Computed values

bare copper(111), HfCl4 adsorbed on a full inhibitor layer of 1,3-dimethylimidazol-2-ylidene (bound by IMe → C5H7N2* + ½ H2; 3.4 per nm²), 1.48 nm² surface unit cell by r2SCAN+rVV10 (remark: the adsorbed precursor has a lower state, perhaps behind a barrier) => shortest distance from the molecule's Hf to an inhibitor's C 2.62 Å, height of the precursor's Hf above the undisturbed layer's top heavy atom 1.8 Å, net Bader charge of the adsorbed molecule -0.18 e
reaction NbCp(CO)2* → Nb(CO)2* + (Cp)* on Si-terminated NbSi2(10-12) by harmonic transition-state theory on r2SCAN+rVV10//rev-vdW-DF2 (remark: the same calculation in rev-vdW-DF2 missed its lab check on barriers; a much lower path may exist; DFT didn't follow the whole path) => log10 of the forward rate constant in s⁻¹ (200 °C) -11.3, log10 of the forward rate constant in s⁻¹ (300 °C) -6.7, log10 of the forward rate constant in s⁻¹ (400 °C) -3.4, log10 of the backward rate constant in s⁻¹ (300 °C, per site at unit coverages) 0.9
product complex of the gas-phase ligand exchange Mo(CH2CHCH2)Cp(CO)2 + BH3 → MoHCp(CO)2 + BH2CH2CHCH2, multiplicity: singlet by ωB97X-D3(BJ) => B-C distance (bond that the reaction forms) 1.60 Å, B-C Mayer bond order (bond that the reaction forms) 1.08
amorphous InGaZnO4, O atom (neighbours Ga at 1.85 Å (which has 4 O), Ga at 1.92 Å (5 O), Zn at 1.93 Å (4 O)), defect-free, quenched sample 4, 1 eV broadening, energy scale calibrated to ZnO's measured peak by r2SCAN with a full core hole (remark: not checked against measurements; a learned potential made the glass) => peak cross-section of the O K-edge absorption (1st of 2 peaks) 1.19 Mb, peak cross-section of the O K-edge absorption (2nd of 2 peaks) 0.71 Mb
polar dissociation of an isolated SiFCl2 molecule to SiFCl⁺ and Cl⁻ by electron impact by r2SCAN-D4//ωB97X-D3(BJ) (remark: not checked against measurements) => thermochemical threshold energy at 0 K 9.32 eV
m-HfO2, H interstitial neighboring the H interstitial, spin magnetic moments of 1 and 0 μB in charge states -1 and -2, respectively, metastable in charge state -1 by DD-r2SCAN (remark: one charge is never the lowest (negative U); it has rearranged away from the named sites; the pair isn't bound at some charges; such values missed their lab check) => vertical emission energy if radiative (electron capture at charge -1) 1.19 eV, vertical photoionization energy (electron release from charge -2) 4.97 eV
GaAs (space group F-43m, No. 216), antiphase domain boundary on (110), translated parallel to the fault from the ideal position, 2×10²⁰ valence-band holes per cm³ by HSE06 on r2SCAN geometries (remark: not checked against measurements; the cell has little or no gap) => fault energy 473 mJ/m²
RhSi (space group Pnma), free-standing 1.06 nm diameter [010] nanowire, 20 atoms per repeat, as Rh10Si10 by r²SCAN (remark: partly reconstructed from the ideal cut) => mean change in bond length on relaxing from the ideal cut -1.2 %, largest distance between nuclei across the wire 9.2 Å